Compound	Space group	Functional	Remark	Electron effective mass [m_e]
monoclinic Ga2Al2SbAs3	Cm	DFT-PBE	-	0.05
monoclinic ordered SnS0.5Se1.5	Pm	PBE+D3(BJ)	doubtful	0.28